{"compound": "tetragonal (P42/nmc) ZrO2 with uncompensated vacancies on 3.12% of the O sites", "system": "clamped to the polar phase's (111) plane at +2% biaxial strain, in its own lowest orientation, Zr32O62 cell", "method": "r²SCAN+rVV10", "average length of bonds to Zr [Å]": 2.150, "average length of bonds to O [Å]": 2.149}
{"compound": "tetragonal (P42/nmc) ZrO2 with Y on 12.5% of the cation sites, Ge on 6.25% of the cation sites and compensating vacancies on 3.12% of the O sites", "system": "stress-free, one quasi-random Zr26Y4Ge2O62 cell", "method": "r²SCAN+rVV10", "average length of bonds to Zr [Å]": 2.154}